DFT results

Formula, Theory, Remark, Electronic dielectric constant, Static dielectric constant
amorphous Ge36Se32Te32, r2SCAN+rVV10, a learned potential made the glass, 10.7, 18.2
amorphous Ti51Te49 oxide, r2SCAN+rVV10, a learned potential made the glass, 4.93, 23.6
amorphous Zn0.67In0.2Ga0.13O1.165, r2SCAN+rVV10, a learned potential made the glass, 4.25, 12.9
amorphous Si oxynitride with 85% N, r2SCAN+rVV10, a learned potential made the glass, 3.89, 8.13
"amorphous SiO2-Y2O3-Al2O3-B2O3 (18.2 mol% Y2O3, 16.8 mol% Al2O3 and 4.9 mol% B2O3, balance SiO2)", r2SCAN+rVV10, a learned potential made the glass, 2.78, 8.46
amorphous Ti0.88Sr0.12O1.88, r2SCAN+rVV10, a learned potential made the glass, 5.25, 29.3
amorphous Hf0.58Al0.42OxNy (N/(N+O) = 0.07), r2SCAN+rVV10, a learned potential made the glass, 4.02, 16.6
amorphous Sn0.69In0.19Ga0.12O1.845, r2SCAN+rVV10, a learned potential made the glass, 4.31, 15.6
"amorphous HfO2-La2O3-Al2O3 (19.6 mol% La2O3 and 15.5 mol% Al2O3, balance HfO2)", r2SCAN+rVV10, a learned potential made the glass, 3.97, 19.2
amorphous Zr0.1818Al0.1818O0.6364, r2SCAN+rVV10, a learned potential made the glass, 3.87, 16.7
"amorphous SnO2-HfO2-Al2O3 (25.7 mol% HfO2 and 11.7 mol% Al2O3, balance SnO2)", r2SCAN+rVV10, a learned potential made the glass, 3.98, 15.5
amorphous Ge48Te37S15, r2SCAN+rVV10, a learned potential made the glass, 18.7, 38.4
amorphous Ge14Se63Si23, r2SCAN+rVV10, a learned potential made the glass, 5.39, 8.04
"amorphous HfO2-Al2O3-ZrO2 (22 mol% Al2O3 and 8.5 mol% ZrO2, balance HfO2)", r2SCAN+rVV10, a learned potential made the glass, 3.89, 17.4
amorphous Si67La19Ti14 oxide, r2SCAN+rVV10, a learned potential made the glass, 2.81, 8.58
amorphous Al36B25Si22Ge17 oxide, r2SCAN+rVV10, a learned potential made the glass, 2.43, 5.54
"amorphous Al2O3-TiO2 (37 mol% Al2O3, balance TiO2)", r2SCAN+rVV10, a learned potential made the glass, 4.05, 15.7
"amorphous In2O3-HfO2-SnO2 (41.8 mol% In2O3 and 15.6 mol% SnO2, balance HfO2)", r2SCAN+rVV10, a learned potential made the glass, 4.32, 18.1
"amorphous HfO2-Al2O3-La2O3 (22.5 mol% Al2O3 and 9.9 mol% La2O3, balance HfO2)", r2SCAN+rVV10, a learned potential made the glass, 3.88, 17.1
amorphous Ga11Ge31Se48Te10, r2SCAN+rVV10, a learned potential made the glass, 9.00, 16.3
amorphous Sn51Ga27Si12Zn10 oxide, r2SCAN+rVV10, a learned potential made the glass, 3.82, 12.7
amorphous Ge34Se26Te40, r2SCAN+rVV10, a learned potential made the glass, 12.3, 19.2
"amorphous Al2O3-ZrO2 (43.9 mol% Al2O3, balance ZrO2)", r2SCAN+rVV10, a learned potential made the glass, 3.64, 14.5
amorphous Zr36Hf26La26Mg12 oxide, r2SCAN+rVV10, a learned potential made the glass, 4.30, 22.7